DFT results

formula & symmetry & theory & remark & K_0 [GPa] \\
\hline
In2SeTe & #160 & MACE-MPA-0+D3(BJ) (machine-learned potential) & - & 22 \\
B3C6PN2 & P1 & DFT-PBEsol & - & 335 \\
GePdPtSi & #6 & PET-MAD-S 1.6 (machine-learned potential) & - & 149 \\
CdPb3S4 & #166 & PET-OMat-S (machine-learned potential) & - & 56 \\
CoFe3 & #71 & EAM (force field) & - & 181 \\
Mn2FeCoNi12 & I4/mmm & MEAM (force field) & - & 183 \\
Ge3Pt4SnY4 & #215 & MACE-MPA-0 (machine-learned potential) & doubtful: the cell is unstable against strain in DFT & 60 \\
Hg5STe4 & R3m & PET-OMat-S (machine-learned potential) & - & 34 \\
C2SiSn & #160 & PET-OMat-S (machine-learned potential) & - & 157 \\
Fe2SeTe & #187 & DFT-PBEsol & - & 88 \\
Au2CuPt3 & #12 & MACE-MPA-0 (machine-learned potential) & - & 195 \\
Ga4SSe2Te & #156 & PET-OMat-S+D3(BJ) (machine-learned potential) & - & 30 \\